{"compound": "rhombohedral InScS₂", "space_group": "No. 166", "method": "r²SCAN", "elastic constant C13 [GPa]": 28.98, "elastic constant C33 [GPa]": 104.7, "elastic constant C44 [GPa]": 23.36, "isotropic Poisson ratio (VRH)": 0.264, "isotropic aggregate VP [km s⁻¹]": 4.742, "transverse sound velocity vt of the polycrystalline aggregate [km s⁻¹]": 2.684}